Calculated properties

PET-OMAD-S (machine-learned potential) run on Nb6InSn (space group Pm-3) (remark: doubtful: the cell and its end members may not have kept one structure) finished: ΔE_mix vs. Pm-3n Nb3Sn and Pm-3n Nb3In = 1.565 meV per atom